According to r2SCAN meta-GGA, SrIr2Ge2(1 0 0) surface (I4/mmm) (6.3 Å thick) has a ⟨d_NN⟩ of 2.570 Å, a slab thickness d between the centres of the outermost atoms of 4.613 Å and a shortest interatomic distance of 2.361 Å.

According to mBEEF, a Sc dopant on a Ti site (site 1 of 3) in Ti3Ta4NbC4 (P3m1) (doped with 8.33% scandium) has a DOS near E_F (about ±0.4 eV) of 0.633 states/eV per atom.

At the HISS level, NbFeIrAl(1 1 0) surface (F-43m) (8.6 Å thick) shows a net magnetic moment μ of 0.50 Bohr magnetons per atom.

According to DFT (PBEsol), Rb2CoS2 (Ibam) (remark: not the ground state) has a unit-cell edge length a of 6.944 Å, a lattice constant b of 13.00 Å and a unit-cell parameter c of 5.909 Å.

At the vdW-DF-C09 level, a Cu dopant on a Cd site (site 3 of 4) in MgCd4Zn3S8 (Cm) (doped with 25% copper) shows a computed energy gap between occupied and unoccupied states of 0.000 eV.

According to HSE06+BSE, an ultrathin sheet of ZrPt2Se5Te (Cm) (1-layer) has a binding energy E_bind of the lowest momentum-direct exciton of 0.469 eV and a lowest bright exciton energy of 0.940 eV.

According to r²SCAN+rVV10, a sheet of CrI3 (R-3) (1 layer) has an ionization potential (IP) of 6.10 eV.

At the PBEsol+D3 level, Sb4SiSe8 (F-43m) shows an average volume per atom of 27.5 Å³/atom.

At the r2SCAN meta-GGA level, Cu2GeS2Se (Imm2) shows a formation enthalpy of -0.40 eV atom⁻¹.

According to r2SCAN meta-GGA, Ag8Al3 (C2/m) has a DOS near E_F (about ±0.4 eV) of 0.257 states/eV per atom.

At the MGGAC level, an Ag dopant on a Sr site in SrCa3O4 (Pm-3m) (on 1 of 4 sublattice sites) shows a computed largest spacing between adjacent energy levels near the Fermi level of 3.174 eV and a computed energy gap between occupied and unoccupied states of 0.000 eV.

According to MACE-MPA-0 (machine-learned potential), SrRh2Ga2 (P4/nmm) has a lowest ω_opt(Γ) (< 0 if imaginary) of 54.22 1/cm.

At the HSE06 hybrid DFT level, a Zn dopant on an Al site in MnAl2Si (P6_3/mmc) (on 1 of 16 sublattice sites) shows a substitution energy E_sub of 0.72 eV.

At the HSE06 hybrid DFT level, Na substituting for Ge in A15 V3Ge (Pm-3n) (1 in 8) shows a substitution energy E_sub of 6.36 eV.

According to HISS, the (100) surface of LaAuAgGe2 (I-4m2) (6.5 Å film) (remark: doubtful: it includes the strain energy of another functional's geometry) has a surface energy σ of 1.25 J/m2.

According to PET-OMat-S (machine-learned potential), the (100) surface of In3GaP4 (I-42m) (5.8 Å film) has a surface energy σ of 0.74 J/m2.